DFT results

At the PBEsol at r2SCAN's lattice level, the indium-fluorine pair (In$_{Ga}$–F$_{N}$) in GaN (Cs-symmetric defect, net charge +2) shows a ⟨d(F–Ga)⟩ (defect F, 3 neighbors, 72-site cell, 1 k-point) of 2.190 Å. At the r2SCAN with semicore states level, an O atom (bonded to 2 In, 1 Ga and 1 Zn at 1.89 to 2.27 Å) in a-InGaZnO (In:Ga:Zn = 1:2:1) (quenched, defect-free, sample ID 6) (remark: such values missed their lab check; a learned potential made the glass) shows a nuclear quadrupole coupling constant C_Q of ¹⁷O of 1.50 MHz. According to harmonic transition-state theory on RPBE//rev-vdW-DF2, HCOOH(a) → CHOH(a) + O(a) on the Ru(10-15) surface with a preadsorbed oxygen density of 8.9 atoms/nm² (slab cell with a surface area of 1.35 nm²) (remark: the layer rearranges into a higher form than its reference, and a lower one may exist; the barrier may be too high, as the path starts above the reactants' lowest state; the search may have missed a lower arrangement of the layer) has a log10(k$_{rev}$/s⁻¹) at 300 °C, per site at unit coverages of 9.1. According to transition-state theory on RPBE//r2SCAN+rVV10, the etch step (*O)SiF3 + H2O(g) → *OH + SiF3(OH)(g) (H2O breaking the last Si-O back bond; once the site has reacted with 3 HF) on adsorbate-free α-quartz SiO$_{2}$(0001) terminated by siloxane bridges (A$_{cell}$ = 1.44 nm²) (remark: r2SCAN+rVV10 missed its lab check on barriers) has a log10(r/s⁻¹) for barrier crossing per vacant site from the gas at 1 Torr and 25 °C of -16.8, a log10(r/s⁻¹) for barrier crossing per vacant site from the gas at 1 Torr and 250 °C of -8.8, a log10(r/s⁻¹) for barrier crossing per vacant site from the gas at 1 Torr and 600 °C of -4.4, a log₁₀[k(25 °C)/s⁻¹] for reaction from the adsorbed complex of -9.2 and a log₁₀[k(250 °C)/s⁻¹] for reaction from the adsorbed complex of -0.1. At the hybrid DFT (HSE06) level, the tantalum-aluminum pair (Ta$_{Sn}$–Al$_{Sn}$) in rutile SnO$_{2}$ (charge +1, spin 1/2, about Cs symmetry, nucleus: Sn with 6 O at 2.05 to 2.10 Å, 4.64 Å from the atom with the most spin, mean of 2 alike) shows a net unpaired spin inside the atomic Voronoi polyhedron of 0.000 electrons, a PAW-sphere s spin population of the atom of -0.001 electrons and an integrated d spin density inside the atomic PAW sphere of 0.001 electrons. At the DFT (r2SCAN) level, an O atom (bonded to 4 In; 3.26 Å from the defect) at an O vacancy holding two H (charge +2; as one H on metal and a hydroxyl; the missing O was bonded to 4 In; nearest metals In at 2.2 Å, In at 2.2 Å, In at 2.2 Å, In at 2.7 Å and In at 3.8 Å) in amorphous In-Ga oxide (In:Ga = 3:1) (remark: such values missed their lab check; a learned potential made the glass; the sign means little, as η is near 1) shows a nuclear quadrupole coupling constant C_Q of ¹⁷O of 3.16 MHz and a quadrupolar asymmetry of 0.91. According to PBEsol on r2SCAN geometries, an Ga atom occupying an Ti site in amorphous TiB$_{2}$ (average over sites) (remark: not checked against measurements; a learned potential made the glass; some hops end in hardly any well; sites were chosen for an easy hop of the host's atom) has a ΔE‡ for the hop into a neighboring Ti vacancy of 0.75 eV. At the hybrid DFT (HSE06) level, In_Si near the a-SiO$_{2}$/a-InGaZnO$_{4}$ interface (model 2) (at a depth of 3.0 Å in amorphous SiO$_{2}$ from interface 1, 4-fold coordinated by O) (remark: one site in one model; a metastable level; involves a charge at which the stack's own anions bond to each other; this method missed its lab check) shows a (+1/0) charge transition level above the VBM of amorphous InGaZnO$_{4}$ of 0.99 eV, an E$_{c}$ − E(+1/0), amorphous InGaZnO$_{4}$ of 1.63 eV, a (+1/0) charge transition level above the VBM of amorphous SiO$_{2}$ of 2.30 eV and an E$_{c}$ − E(+1/0), amorphous SiO$_{2}$ of 5.17 eV. According to ωB97M-V//ωB97X-D3(BJ), the gas-phase reaction between Sb(N(CH$_{3}$)$_{2}$)3 and BH$_{3}$ that forms SbH(N(CH$_{3}$)$_{2}$)2 and BH$_{2}$N(CH$_{3}$)$_{2}$ (remark: not checked against measurements) has a ΔH‡ (298 K, singlet path, vs. separated reactants) of -101.9 kJ/mol. At the DFT (r2SCAN) level, the indium-fluorine pair (In$_{Ga}$–F$_{O}$) in β-Ga$_{2}$O$_{3}$ (defect charge +1, 6-fold Ga site (Ga–O 1.94–2.07 Å) and 3-fold O site (O–Ga 1.84–1.94 Å)) (remark: such values missed their lab check) shows an initial-state chemical shift of the oxygen 1s binding energy for one atom 2.2 Å from the centre of the defect, referenced to the perfect lattice of 0.65 eV, a mean initial-state O 1s binding energy shift of 2 atoms at 2.4 Å from the defect centre, relative to the pristine crystal of 0.34 eV, an initial-state chemical shift of the oxygen 1s binding energy for one atom 2.5 Å from the centre of the defect, referenced to the perfect lattice of 0.31 eV, an initial-state chemical shift of the oxygen 1s binding energy for one atom 2.9 Å from the centre of the defect, referenced to the perfect lattice of 0.69 eV, an initial-state O 1s core-level binding-energy shift relative to the perfect crystal (single atom 3.1 Å from the defect center, lower value of the 2 inequivalent sites at that distance) of 0.42 eV and an initial-state O 1s core-level binding energy shift relative to the pristine crystal for an atom 3.1 Å from the defect center (higher value of 2 inequivalent site types at that distance) of 0.50 eV. At the transition-state theory on RPBE//r2SCAN+rVV10 level, the etch step (*Ge)2(*GeH)Ge(SH) + HF(g) → (*Ge)(*GeH)GeF(SH) + *GeH (HF breaking the Ge-Ge back bond) on one-SH-one-H-per-dimer Ge(100)-(2×1) with all SH on the same side of the row (site atom Ge initially bonded to S (2.26 Å) and three Ge (2.45, 2.46, 2.50 Å), 1.28 nm² supercell) (remark: r2SCAN+rVV10 missed its lab check on barriers; a lower path may exist) shows a log10(rate/s⁻¹) per free site, from the gas at 1 Torr and 25 °C of -26.3, a log10(rate/s⁻¹) per free site, from the gas at 1 Torr and 250 °C of -13.9 and a log10(rate/s⁻¹) per free site, from the gas at 1 Torr and 600 °C of -7.1. At the r2SCAN on HSE06 geometries level, the oxygen-germanium pair (O$_{N}$–Ge$_{Al}$) in AlN (charge +1, spin 1/2, about Cs symmetry, nucleus: Al with 4 N at 1.87 to 1.90 Å, 3.09 Å from the atom with the most spin, mean of 2 alike) (remark: this charge is never the stable one; the isotropic part lacks core polarization) shows an a$_{iso}$(²⁷Al) of 21.9 MHz and a ²⁷Al dipolar hyperfine coupling b (A$_{∥}$ = a$_{iso}$ + 2b) of 1.61 MHz. At the harmonic transition-state theory on rev-vdW-DF2 level, the reaction Rh(acac)(cod)* + O* → Rh(acac)* + cyclo[CH(O)CH2CH2CHCHCH2CH2CH]* on Rh(211) precovered with 7.9 O per nm² (1.78 nm² cell, acac: acetylacetonate, cod: 1,5-cyclooctadiene) (remark: this method missed its lab check on clean surfaces' barriers; the surface itself rearranges; the layer rearranges into a higher form than its reference, and a lower one may exist; the barrier may be too high, as the path starts above the reactants' lowest state; the barrier may be too low, as DFT didn't follow the whole path; a lower path may have been missed; DFT didn't follow the whole path; may be too fast, as any rise to the separated fragments isn't counted) shows a lg(k$_{f}$/s⁻¹) at 200 °C, site-normalised, unit coverages of -21.0, a lg(k$_{f}$/s⁻¹) at 300 °C, site-normalised, unit coverages of -15.0 and a lg(k$_{f}$/s⁻¹) at 400 °C, site-normalised, unit coverages of -10.8. At the r2SCAN+rVV10 on rev-vdW-DF2 geometries level, an ordered monolayer of the alkyne C8H6 (R-C≡CH → RCC* + ½ H2, R = phenyl) on bare (111)-oriented gold surface (areal density 3.43 nm⁻², 1-molecule supercell) (remark: not checked against measurements; without the herringbone reconstruction) shows a per-molecule reaction energy ΔE$_{r}$ (from the uncoated surface and gaseous reactant, ΔE$_{r}$ < 0 favorable) of -0.33 eV and a surface work function prior to functionalisation of 5.28 eV. According to r2SCAN+rVV10, a C atom (in C16H40N4Ta; bonded to N and 3 C) of reacted Ta(NtBu)(NEt2)3 (turned into C16H40N4Ta (with H from the slab, on O)) on hydroxylated monoclinic HfO$_{2}$ (-111) facet with 2.3 terminal OH and 2.3 μ-OH groups per nm² (adsorbed at an areal density of 0.57/nm²) (remark: other products may be lower) has a bond distance R(C–N) of 1.44 Å, a C–C bond length of 1.54 Å and a perpendicular height above the outermost heavy atom of the adsorbate-free substrate of 5.4 Å. At the RPBE on rescaled rev-vdW-DF2 geometries level, Sn substituting for one Ti atom in the outermost layer of the Si/Ti-terminated C54-TiSi$_{2}$(131) surface (lattice constants ordered a < b < c) (remark: the same calculation in rev-vdW-DF2 missed its lab check on pure metals) shows an E$_{f}$(Sn_Ti) with μ_Sn from solid α-Sn and μ_Ti from solid Ti of 1.06 eV and a segregation energy relative to the equivalent site 4.6 Å below the surface (negative if this site is favored) of -3.01 eV. At the r2SCAN ΔSCF on HSE06+D3(BJ) geometries level, a Hf atom (bonded to 1 F at 1.91 Å and 6 O at 2.00 to 2.70 Å; bonded to the added F; 3.2 Å into the amorphous HfO2 from the interface) at an O dangling bond (backed by one Hf) with F in place of the O (charge 0; 1.5 Å into the amorphous HfO2 from the interface) in a stack of a-HfO$_{2}$/ML-WS$_{2}$ (remark: atoms' shifts narrowly missed their lab check; one small model of the interface; the frozen core made Hf's shifts 21% too large in test molecules) shows a Hf 4f core-level shift (CLS) referenced to the same atom in the defect-free cell of 0.33 eV. According to DD-PBE0 on HSE06 geometries, C on Al's site next to Cl on O's site in alpha-Al2O3 (space group R-3c) (charge +1, spin 1/2, about C1 symmetry, nucleus: O with 1 C at 1.35 Å and 2 Al at 1.87 to 2.17 Å, 1.35 Å from the atom with the most spin) has a ¹⁷O A$_{iso}$ of -24.6 MHz, an anisotropic ¹⁷O hyperfine coupling constant b (A∥ = a + 2b) of -10.7 MHz, a ¹⁷O quadrupole coupling constant of -8.92 MHz and a net unpaired spin inside the atomic Voronoi polyhedron of 0.052 electrons. According to DD-r2SCAN, Fe on Zr's site in monoclinic ZrO2 (space group P21/c) (net spin 5 μB at charge +1 and 4 μB at charge 0) (remark: the spin is unsure; a lower electronic state was found; such values missed their lab check) has an E$_{em}$^vert (e⁻ capture, initial q = +1) of 3.47 eV. According to transition-state theory on RPBE with PBEsol's prefactor, an adsorbed Mn monomer at a type-B step (triangular microfacet) on Hf(0001) (remark: the same calculation in r2SCAN+rVV10 missed its lab check on barriers; functionals disagree on its spin; only a scale, as the barrier is under 3 kT) has a terrace hopping rate per path at 100 °C of 9.8e+10 s⁻¹, a terrace hopping rate per path at 250 °C of 2.2e+11 s⁻¹ and a terrace hopping rate per path at 400 °C of 3.5e+11 s⁻¹. According to ωB97M-V/SMD//B3LYP-D4, the aqueous oxidation of the Si-As bond of SiH2(OH)-AsH2 (a cluster model of arsenic-doped silicon) by H2O2 with NH3 (1 mol dm⁻³ preassociated etchant, 3 further water molecules treated explicitly, oxidation in more than one elementary step) (remark: this method missed its lab check; the change with temperature is unreliable) has a Gibbs free energy of activation ΔG‡ at 80 °C for the greatest climb from the reactants or any previously reached minimum of 68.2 kJ/mol and a log10 k (Eyring, per bond, k in s⁻¹, 80 °C, 1 M preassociated etchant) of 2.8. According to hybrid DFT (HSE06), a mercury substitutional in diamond (C) (charge -1, spin 1/2, about C3v symmetry, nucleus: C with 4 C at 1.52 to 1.55 Å, 2.28 Å from the atom with the most spin, mean of 3 alike) has an A$_{iso}$(¹³C) of 33.2 MHz, a ¹³C anisotropic hyperfine parameter b (A∥ = a + 2b) of 3.98 MHz, a net unpaired spin inside the atomic Voronoi polyhedron of 0.032 electrons, a PAW-sphere s spin population of the atom of 0.005 electrons and an integrated p spin density inside the atomic PAW sphere of 0.019 electrons. At the hybrid DFT (HSE06) level, interstitial O near the interfaces of the ZrO$_{2}$/SiO$_{2}$ stack on Si(001) (1.5 Å into the amorphous SiO2 from interface 3, the second interface of SiO2 with ZrO2, bonded to 1 O + 1 Si at charge 0, bonded to 2 Si at charge -2) (remark: one site in one model; one charge is only metastable; not converged with the cell's size; this method missed its lab check) shows an energy of the 0/-2 charge transition level above the valence-band maximum of silicon of -0.77 eV, a CTL (0/-2) depth below the Si CBM of 1.89 eV, a (0/-2) charge transition level above the VBM of amorphous ZrO$_{2}$ of 2.53 eV, an E$_{c}$ − E(0/-2), amorphous ZrO$_{2}$ of 2.53 eV, a (0/-2) charge transition level above the VBM of amorphous SiO$_{2}$ of 3.06 eV and an E$_{c}$ − E(0/-2), amorphous SiO$_{2}$ of 4.41 eV. According to DFT (r2SCAN), cubic RuSi (space group Pm-3m, No. 221) (fully relaxed (123)[11-1] shear deformation) (remark: past the first instability in r2SCAN) has a length of the most stretched Ru–Si bond at 14% shear strain of 2.749 Å, a length of the most stretched Ru–Si bond at 17.5% shear strain of 2.821 Å, a length of the most stretched Ru–Si bond at 21% shear strain of 2.895 Å, a length of the most stretched Ru–Si bond at 24.5% shear strain of 2.972 Å and a length of the most stretched Ru–Si bond at 28% shear strain of 3.045 Å.